Calculated properties

* Fe4I2Cl13 [P-1, #2]: r2SCAN+rVV10 magnetic moment per atom 0.00 Bohr magnetons per atom
* YbAg2 intermetallic [Imma, #74]: r²SCAN magnetic moment per atom 0.00 Bohr magnetons per atom
* beryllium tetrafluoroborate [I-42d, #122]: r²SCAN magnetic moment per atom 0.00 Bohr magnetons per atom
* silver cobalt bromide (Ag2CoBr4) [I-42m, #121]: r2SCAN+U+rVV10 magnetic moment per atom 0.00 Bohr magnetons per atom
* magnesium cadmium sulfide (Mg4CdS5) [R-3m, #166]: r2SCAN+rVV10 magnetic moment per atom 0.00 Bohr magnetons per atom
* strontium palladium chloride (SrPdCl4) [I4/mcm, #140]: r2SCAN+rVV10 magnetic moment per atom 0.00 Bohr magnetons per atom
* cubic RbCrF3: r²SCAN magnetic moment per atom 0.80 Bohr magnetons per atom
* SrHfF6 [R-3m]: r2SCAN+rVV10 magnetic moment per atom 0.00 Bohr magnetons per atom